rhombohedral AlB$_6$N$_4$P$_3$ in R3m, (0001) in-plane biaxial strain of -1.5% by DFT-r2SCAN => lattice constant a 2.902 Å, c 51.03 Å, mass density 3.222 g/cm³, mean distance to the closest neighbouring atom 1.668 Å, shortest B nearest-neighbour distance 1.535 Å, largest B–ligand distance in the first coordination shell 1.959 Å
Mo3Co in Pm-3n by DFT-r2SCAN => volume 14.5 A^3/atom
TaNi5 in P-62m by PET-OMat-S (machine-learned potential) => E$_f$ -0.21 eV per atom
trigonal PdCo$_5$ in P$\bar{3}$m1, at a pressure of 10 GPa by WC => density of states within about 0.2 eV of the Fermi energy 1.085 states/eV per atom, DOS spin polarization near E$_F$ -69.95 %, maximum site-projected spin moment 1.735 Bohr magnetons
monoclinic Zn$_2$CdS$_3$ in Cc, at a pressure of 2 GPa by DD-r2SCANH => computed E$_g$ 3.46 eV
inverse perovskite SnCa$_3$O, -3% [111] uniaxial strain by DFT-r2SCAN => ΔE vs. the undeformed cell 8.418 meV/atom, axial stress under uniaxial loading (tensile positive) -4.072 GPa
tetragonal NiNbSi in I4/mmm by DFT-PBEsol => compression modulus 219 GPa
cubic Cd$_3$BeS$_4$ in P$\bar{4}$3m, at the lattice parameters of BeZn$_3$S$_4$ by HISS => computed E$_g$ 3.84 eV
tetragonal NbSbP2O10 in No. 99, +0.8% (001) biaxial strain by DFT-PBEsol => volume 11.9 A^3/atom
YCuSe2 in R-3m by MACE-MPA-0 (machine-learned potential) => volume 30.0 A^3/atom
Y3PtZn2 in P4/mmm by DFT-PBEsol => lowest ω$_{opt}$(Γ) (< 0 if imaginary) 69.45 1/cm
BeCd2S3 in P-3m1 by LDA+U => computed E$_g$ 0.15 eV
tetragonal AlAgSiSe$_4$ in I$\bar{4}$, -1% [001] uniaxial strain by PET-OMAD-S (machine-learned potential) => ΔE vs. the undeformed cell 0.240 meV/atom, axial stress under uniaxial loading (tensile positive) -0.329 GPa
cubic RbPN$_2$ in Fd$\bar{3}$m by PET-OMat-S (machine-learned potential) => Hill-averaged shear modulus G$_H$ 107.2 GPa, Hill-averaged Young's modulus 260.3 GPa, single-crystal elastic constant C11 234.8 GPa, single-crystal elastic constant C12 109.8 GPa, single-crystal elastic constant C44 154.0 GPa, Hill-averaged Poisson ratio 0.214
cubic IrMoVTi in F$\bar{4}$3m by TPSS => computed E$_g$ 0.00 eV
hexagonal Ag$_3$Zn$_2$Sr in P6/mmm, at the lattice parameters of SrMg$_2$Ag$_3$ by DFT-r2SCAN => density of states within about 0.2 eV of the Fermi energy 0.295 states/eV per atom, Drude ħω_p (rms average over x, y and z) 5.995 eV, bare in-plane plasma frequency ω$_p$,ab 4.993 eV, Drude plasma energy ħω_p along the c axis 7.613 eV, direction-averaged ρλ 14.25 10⁻¹⁶ Ω m², basal-plane ρλ 18.80 10⁻¹⁶ Ω m²